First-principles data

* CrMoO6Sr2 in C2/m, no. 12: r²SCAN+U number of 3d electrons per chromium atom in filled states 4.1, centroid of the occupied Cr 3d PDOS (E_VBM = 0) -3.59 eV, number of 4d electrons per molybdenum atom in filled states 3.6, centroid of the occupied Mo 4d PDOS (E_VBM = 0) -5.55 eV, number of 2p electrons per oxygen atom in filled states 5.1, centroid of the occupied O 2p PDOS (E_VBM = 0) -4.33 eV
* B2Ni3Ru in C2/m, no. 12: r2SCAN number of 3d electrons per nickel atom in filled states 8.8, nickel 3d band centre (filled states only, Fermi level at zero) -2.29 eV, number of 4d electrons per ruthenium atom in filled states 7.2, ruthenium 4d band centre (filled states only, Fermi level at zero) -3.27 eV, number of 2p electrons per boron atom in filled states 2.6, boron 2p band centre (filled states only, Fermi level at zero) -5.03 eV
* Fe2O9Te3 in Pnma, no. 62: r²SCAN+U number of 3d electrons per iron atom in filled states 5.6, centroid of the occupied Fe 3d PDOS (E_VBM = 0) -6.12 eV, number of 5s electrons per tellurium atom in filled states 1.4, centroid of the occupied Te 5s PDOS (E_VBM = 0) -8.18 eV, number of 5p electrons per tellurium atom in filled states 1.8, centroid of the occupied Te 5p PDOS (E_VBM = 0) -4.49 eV
* La2Rh2Sn3 in C2/m: r2SCAN number of 5d electrons per lanthanum atom in filled states 2.1, lanthanum 5d band centre (filled states only, Fermi level at zero) -2.24 eV, number of 4f electrons per lanthanum atom in filled states 0.2, lanthanum 4f band centre (filled states only, Fermi level at zero) -1.69 eV, number of 4d electrons per rhodium atom in filled states 8.4, rhodium 4d band centre (filled states only, Fermi level at zero) -2.40 eV
* GaSnSr in P-6m2, no. 187: r2SCAN number of 4s electrons per gallium atom in filled states 1.2, gallium 4s band centre (filled states only, Fermi level at zero) -7.26 eV, number of 4p electrons per gallium atom in filled states 2.6, gallium 4p band centre (filled states only, Fermi level at zero) -3.01 eV, number of 5s electrons per tin atom in filled states 1.3, tin 5s band centre (filled states only, Fermi level at zero) -8.28 eV
* K2RbSe4V in I-42m, no. 121: r²SCAN+rVV10 number of 4p electrons per selenium atom in filled states 4.8, centroid of the occupied Se 4p PDOS (E_VBM = 0) -1.51 eV
* In2RhSc3 in Cmmm, no. 65: r2SCAN number of 3d electrons per scandium atom in filled states 1.8, scandium 3d band centre (filled states only, Fermi level at zero) -2.00 eV, number of 4d electrons per rhodium atom in filled states 8.4, rhodium 4d band centre (filled states only, Fermi level at zero) -2.66 eV, number of 5s electrons per indium atom in filled states 1.2, indium 5s band centre (filled states only, Fermi level at zero) -6.14 eV
* AsIrMnO6 in P-31c, no. 163: r²SCAN+U number of 3d electrons per manganese atom in filled states 5.1, manganese 3d band centre (filled states only, Fermi level at zero) -3.08 eV, number of 5d electrons per iridium atom in filled states 6.5, iridium 5d band centre (filled states only, Fermi level at zero) -4.21 eV, number of 4s electrons per arsenic atom in filled states 0.7, arsenic 4s band centre (filled states only, Fermi level at zero) -10.36 eV
* La2Si4Zr3 in P21/c, no. 14: r2SCAN number of 3p electrons per silicon atom in filled states 3.0, silicon 3p band centre (filled states only, Fermi level at zero) -2.38 eV
* O8P2SrTh in C2, no. 5: r2SCAN number of 2p electrons per oxygen atom in filled states 5.0, centroid of the occupied O 2p PDOS (E_VBM = 0) -2.45 eV
* NiAgZn2 in P4/mmm: r2SCAN number of 3d electrons per nickel atom in filled states 9.1, nickel 3d band centre (filled states only, Fermi level at zero) -1.93 eV, number of 4d electrons per silver atom in filled states 9.9, silver 4d band centre (filled states only, Fermi level at zero) -5.42 eV, number of 3d electrons per zinc atom in filled states 10, zinc 3d band centre (filled states only, Fermi level at zero) -7.63 eV
* Ni2Pd in Pnma, no. 62: r2SCAN number of 3d electrons per nickel atom in filled states 8.8, nickel 3d band centre (filled states only, Fermi level at zero) -2.06 eV, number of 4d electrons per palladium atom in filled states 9.3, palladium 4d band centre (filled states only, Fermi level at zero) -3.40 eV